| crystal | space group | case | method | calculated band gap E_g [eV] |
|---|---|---|---|---|
| monoclinic SrP3 | C2/m, No. 12 | at a pressure of 3 GPa | r²SCAN | 0.00 |